r²SCAN+rVV10 shifted to the HSE06 gap predicts that Cu3Se2O6I2 in C2/m, monoclinic has a calculated offset of the absorption onset above the band gap of 0.31 eV, a direct absorption onset at α = 10 μm⁻¹ of 2.53 eV, an α at 589 nm (direct transitions only) of 0.00 per μm and an ideal PCE at 0.5 μm absorber thickness (direct transitions only) of 12.1 %.
r2SCAN gives CaYRh4Sn2 in P-6m2 a C_abs/V of a small sphere in water (400–700 nm) of 20 μm²/μm³ and a C_abs/V of a small sphere in water (700–1350 nm) of 5.6 μm²/μm³.